We ran transition-state theory on rev-vdW-DF2//r2SCAN+rVV10 on the reaction [C2H3O2]* + RuCp2 → C5H5* + [C2H3O2]Ru(C5H5) (RuCp2 = bis(cyclopentadienyl)ruthenium) at a full inhibitor layer of acetic acid (bound by AcOH + OH* → C2H3O2* + H2O; 0.7 per nm²) on methylated a-SiO2 slab modeling SiOCH, bearing 2.8 Si-CH3 groups and 1.4 OH groups per nm² (1.45 nm² supercell, gas pressure 10 Pa) (remark: not checked against measurements; a higher saddle may lie on the way; from a constrained structure, not a true saddle; one patch of a glass that a learned potential made; the by-product is still bonded; the slab may have a lower form; with estimated vibrations) and found that its log10 of the net rate per site in s⁻¹, ignoring competing reactions (150 °C) is -36.1, its log10 of the net rate per site in s⁻¹, ignoring competing reactions (250 °C) is -29.3 and its log10 of the net rate per site in s⁻¹, ignoring competing reactions (350 °C) is -24.6.
When the reaction C4H12NSi* + H2O → C4H13NOSi + H* at a full inhibitor layer of bis(dimethylamino)dimethylsilane (bound by SiMe2(NMe2)2 + H* → SiC4H12N* + C2H7N; 2.0 per nm²) on β-Si3N4(0001) with 6.0 × 10¹⁴ cm⁻² OH and 6.0 × 10¹⁴ cm⁻² NH (1.50 nm² supercell, gas pressure 10 Pa) is calculated with transition-state theory on optB88-vdW//r2SCAN+rVV10 (remark: r2SCAN+rVV10 missed its lab check on layers' densities and losses; the slab has a lower form), the log10 of the net rate per site in s⁻¹, ignoring competing reactions (150 °C) is -13.5, the log10 of the net rate per site in s⁻¹, ignoring competing reactions (250 °C) is -11.1, the log10 of the net rate per site in s⁻¹, ignoring competing reactions (350 °C) is -9.4 and the log10 of the net rate per site in s⁻¹, ignoring competing reactions (450 °C) is -8.2.